formula; space group; system; functional; result
Ba5Ag2; C2/c; (001) surface, ending in BaAg over Ba; DFT (r2SCAN); "outer atoms move out from slab middle (Ag) -0.32 Å; outer atoms move out from slab middle (Ba) -0.09 Å"
Ca4YIn5; P4/mmm; (110) surface, ending in Ca4YIn5 over Ca4YIn5; DFT (r2SCAN); "outer atoms move out from slab middle (Ca) 0.17 Å; outer atoms move out from slab middle (Y) -0.24 Å; outer atoms move out from slab middle (In) -0.04 Å"